formula	symmetry	method	magnetic moment [μB/atom]
NaLi2VO4	Pmn2_1, No. 31	PBE+U	0.0